Computed values

Crystal  Space group  Case  Theory  Result
RbKAu2SeS  Amm2  +0.5% biaxial strain in the (001) plane  r2SCAN meta-GGA  maximum distance from S to its first-shell neighbors 2.319 Å; strain perpendicular to the (001) plane -0.346 %
Cu3AsS4  Pmn21  -  r2SCAN meta-GGA  maximum distance from S to its first-shell neighbors 2.304 Å
LuScIn4S8  #12  -1% biaxial strain in the (010) plane  r2SCAN meta-GGA  maximum distance from S to its first-shell neighbors 2.677 Å; strain perpendicular to the (010) plane 1.166 %
ScBi2SbS6  #1  +1.2% uniaxial strain along [001]  r2SCAN meta-GGA  maximum distance from S to its first-shell neighbors 3.307 Å; mean strain normal to the load axis -0.334 %
ZnGa2SeSTe2  P1  -2% biaxial strain in the (100) plane  r2SCAN meta-GGA  maximum distance from S to its first-shell neighbors 2.356 Å; strain perpendicular to the (100) plane 1.607 %
BeCu2SnSeS3  #1  -  HSE06 hybrid DFT  maximum distance from S to its first-shell neighbors 2.430 Å
SiSSe  Ima2  at 4 GPa  HSE06+D3  maximum distance from S to its first-shell neighbors 2.119 Å; relative volume change -20.73 %
Cu2Ga2Se3S  #5  at 2 GPa  HSE06 hybrid DFT  maximum distance from S to its first-shell neighbors 2.300 Å; relative volume change -2.702 %